monoclinic Mg-Ag-Zn compound MgAg3Zn in C2/c, no. 15 by r2SCAN => volume-normalized absorption cross section of a small nanosphere in water (400–700 nm) 20 μm²/μm³, volume-normalized absorption cross section of a small nanosphere in water (700–1350 nm) 1.3 μm²/μm³